Calculated properties

| Formula | Symmetry | Case | Method | Mass-weighted displacement ΔQ between the charge states (+1/0) [amu^½ Å] | Largest displacement of an atom between the charge states (+1/0) [Å] |
|---|---|---|---|---|---|
| α-quartz SiO$_2$ | P3$_2$21 | B incorporated on the Si sublattice next to Cu at an interstitial site (B$_\text{Si}$–Cu$_\text{i}$), net spin 1 μB at charge +1 and 0 μB at charge 0 | r2SCAN | 4.17 | 0.37 |